Computed values

NiPtAgCuAl4 (Pmm2)
functional: SOGGA
atomic volume: 13.9 Å³/atom

Cu2ZnGaTe4 (Fmm2)
functional: MACE-MPA-0 (machine-learned potential)
atomic volume: 28.2 Å³/atom

orthorhombic BaNiPb2 (Cmcm), uniaxial strain ε = +1% along [100]
functional: r2SCAN
atomic volume: 28.5 Å³/atom

trigonal BeCd2Se2Te (P3m1)
functional: HSE06
calculated minimum direct band gap: 1.885 eV
directionally averaged hole effective mass (harmonic mean): 0.300 mₑ

hexagonal NiVSb2 (P63/mmc)
functional: PBEsol
ΔHf: -0.11 eV atom⁻¹

rhombohedral K3TaSeTe3 (R3m)
functional: HSE06
lattice constant a: 12.30 Å
unit cell dimension c: 7.099 Å
density: 4.069 g/cc
mean nearest-neighbor separation: 2.806 Å

trigonal MnBi2O6 (P-31m), cell parameters taken from MgBi2O6
functional: HSE06
maximum spin magnetic moment on a single atom: 3.280 μB

LaErAg2Si2 (P-3m1)
functional: PET-OMat-S (machine-learned potential)
ΔHf: -0.56 eV atom⁻¹